TiMoSe2Te2 (space group P-6m2, No. 187)
functional: rev-vdW-DF2
E_form: -0.57 eV/atom